Calculated properties

Formula; Symmetry; Case; Method; Remark; Result
beta-gallium sesquioxide; C2/m; C_O-Li_Ga complex, charge +1, spin 1/2, on the Ga site with 6 O at a mean 2.00 Å and the O site with 4 Ga at a mean 2.01 Å, about Cs symmetry, nucleus: O with 1 C at 1.39 Å and 1 Ga at 1.90 Å, 1.39 Å from the atom with the most spin, mean of 2 alike; r2SCAN on HSE06 geometries; "this charge is never the stable one; in a test radical the isotropic part was over 25% off the all-electron value"; "a_iso(¹⁷O) -33.7 MHz; uniaxial hyperfine constant b of the oxygen-17 nucleus (A∥ = a + 2b) -15.0 MHz"
monoclinic HfO2; P21/c; Ba on Hf's site next to interstitial Li, charge 0, spin 1/2, about C1 symmetry, nucleus: O with 3 Hf at 2.04 to 2.12 Å, 2.63 Å from the atom with the most spin; PBEsol on HSE06 geometries; this charge is never the stable one; "a_iso(¹⁷O) -5.54 MHz; uniaxial hyperfine constant b of the oxygen-17 nucleus (A∥ = a + 2b) -6.14 MHz; ¹⁷O quadrupolar coupling constant CQ -0.50 MHz; site spin magnetisation (Voronoi-cell integration) 0.037 electrons"
HfZrO4; Pc; Ta on Hf's site, polar orthorhombic phase, Hf and Zr in alternate (001) planes, charge -1, spin 1, about C1 symmetry, nucleus: O with 1 Hf at 2.02 Å, 1 Zr at 2.08 Å and 1 Ta at 2.17 Å, 2.17 Å from the atom with the most spin; r2SCAN on HSE06 geometries; in a test radical the isotropic part was over 25% off the all-electron value; "a_iso(¹⁷O) -2.70 MHz; uniaxial hyperfine constant b of the oxygen-17 nucleus (A∥ = a + 2b) 1.13 MHz"
alpha-quartz SiO2; P3221; Pb on Si's site, charge -1, spin 1/2, about C1 symmetry, nucleus: O with 2 Si at 1.62 Å, 3.28 Å from the atom with the most spin; PBEsol on HSE06 geometries; -; "a_iso(¹⁷O) -8.90 MHz; uniaxial hyperfine constant b of the oxygen-17 nucleus (A∥ = a + 2b) -0.98 MHz; ¹⁷O quadrupolar coupling constant CQ -5.19 MHz; site spin magnetisation (Voronoi-cell integration) 0.015 electrons"
zircon-type hafnium(IV) silicate; -; Cu_Hf, charge +1, spin 2, about C1 symmetry, nucleus: O with 1 Si at 1.64 Å, 1 Cu at 1.93 Å and 1 Hf at 2.16 Å, 1.93 Å from the atom with the most spin; hybrid DFT (HSE06); a lower, rearranged state exists; "a_iso(¹⁷O) -14.1 MHz; uniaxial hyperfine constant b of the oxygen-17 nucleus (A∥ = a + 2b) -13.9 MHz; ¹⁷O quadrupolar coupling constant CQ 6.69 MHz; asymmetry of the EFG tensor 0.82; site spin magnetisation (Voronoi-cell integration) 0.315 electrons; integrated s spin density inside the atomic PAW sphere 0.009 electrons"
monoclinic zirconium(IV) oxide; P2_1/c; C_O-Sr_Zr complex, charge +1, spin 1/2, on the O site with 3 Zr at a mean 2.09 Å, about C1 symmetry, nucleus: O with 4 Zr at 2.09 to 2.35 Å, 2.58 Å from the atom with the most spin; hybrid DFT (HSE06); this charge is never the stable one; "a_iso(¹⁷O) -3.10 MHz; uniaxial hyperfine constant b of the oxygen-17 nucleus (A∥ = a + 2b) -2.39 MHz; ¹⁷O quadrupolar coupling constant CQ -1.24 MHz; asymmetry of the EFG tensor 0.31; site spin magnetisation (Voronoi-cell integration) 0.019 electrons; net p-electron spin within the atom's projector augmented-wave sphere 0.009 electrons"
MgO; Fm-3m; Li on Mg's site next to a vacancy of O, charge 0, spin 1/2, about C4v symmetry, nucleus: O with 6 Mg at 2.09 to 2.11 Å, 4.66 Å from the atom with the most spin, mean of 4 alike; hybrid DFT (HSE06); -; "a_iso(¹⁷O) -1.30 MHz; uniaxial hyperfine constant b of the oxygen-17 nucleus (A∥ = a + 2b) -0.14 MHz; ¹⁷O quadrupolar coupling constant CQ -0.05 MHz; site spin magnetisation (Voronoi-cell integration) 0.001 electrons"
alpha-Al2O3; R-3c; C on Al's site next to Mg on Al's site, charge +2, spin 1, about C1 symmetry, nucleus: O with 3 Al at 1.79 to 1.87 Å, 2.55 Å from the atom with the most spin; r2SCAN on HSE06 geometries; in a test radical the isotropic part was over 25% off the all-electron value; "a_iso(¹⁷O) -10.1 MHz; uniaxial hyperfine constant b of the oxygen-17 nucleus (A∥ = a + 2b) -6.06 MHz"
hexagonal lanthanum sesquioxide; P-3m1; Fe_La, charge +3, spin 2, about C1 symmetry, nucleus: O with 1 Fe at 1.71 Å and 3 La at 2.63 to 2.87 Å, 1.71 Å from the atom with the most spin; PBEsol on HSE06 geometries; "this charge is never the stable one; a lower, rearranged state exists; not a gapped ground state in this method"; "a_iso(¹⁷O) -6.09 MHz; uniaxial hyperfine constant b of the oxygen-17 nucleus (A∥ = a + 2b) 6.52 MHz; ¹⁷O quadrupolar coupling constant CQ -4.59 MHz; site spin magnetisation (Voronoi-cell integration) 0.246 electrons"